First-principles data

compound; space group; system; method; remark; result
WZn2O4; #15; -; PBE0; -; "calculated minimum vertical gap between the valence and conduction bands 2.78 eV; crystal density 6.60 g/cm³; E_compound − E_competing phases 110 meV/atom"
InSbSe; #166; -; optB86b-vdW; -; atomic volume 32 Å^3/atom
SnZr3N2; #194; -; DFT (r2SCAN); -; formation energy per atom -1.5 eV atom⁻¹
TiZn16Ge15As8P24; P1; (112) surface; DFT (r2SCAN); -; specific surface energy 0.8 J/m²
CdAlSbS; R3m; (11-20) surface; the study of adsorption in HSE06+D4 (starting from r²SCAN+rVV10's structures); -; energy of adsorption of CO from the D4-corrected HSE06 hybrid functional -0.61 eV
Zn2Si2As3P; #5; -; r²SCAN+rVV10; -; "crystal density 4.46 g/cm³; E_compound − E_competing phases 3 meV/atom; cohesion energy 3.51 eV atom⁻¹"
InScN2; #26; -; derived from a search for surface states (r²SCAN); may differ on a face or cut of like energy; fraction of the bulk semilocal band gap retained at the surface 71 %
W7Ti; #229; -; DFT (r2SCAN); -; incompressibility 294 GPa
cuspidine-type Ga2Gd4O9; -; -; hybrid DFT (HSE06); -; formation energy per atom -3.0 eV atom⁻¹
CoCs3Br5; #140; -; r²SCAN+rVV10; the magnetic order is undecided; "maximum local moment m_max 2.49 μB; saturation magnetization 0.10 T; magnetic energy difference ΔE = E_other − EFM (lowest-energy other order) 0.0 meV per magnetic atom"
W2AuBiO8; #12; -; r²SCAN+rVV10; -; "crystal density 9.31 g/cm³; E_compound − E_competing phases 75 meV/atom; cohesion energy 5.65 eV atom⁻¹"
AlNb3C; #63; (150) slab; DFT (r2SCAN); -; WF 3.9 eV
HgCdTeS; R3m; interstitial Cd; a hydrogen-like model (on r²SCAN+rVV10's band mass); a hydrogen-like estimate; "donor ionisation energy EC − ED calculated with HSE06 0.01 eV; HSE06 depth of the defect's deepest level from the nearer band edge 0.03 eV"
ZrTaCN; P4/mmm; -; DFT (r2SCAN); -; "crystal density 10.68 g/cm³; E_compound − E_competing phases 88 meV/atom; cohesion energy 7.72 eV atom⁻¹; density of states at the Fermi level 0.32 per eV per atom"
MgSb4O8; #2; -; DFT (r2SCAN); -; "crystal density 5.66 g/cm³; E_compound − E_competing phases 257 meV/atom; cohesion energy 4.14 eV atom⁻¹"
Ta2MgLiN4; #119; -; DFT (r2SCAN); -; net magnetic moment μ 0.0 μB/atom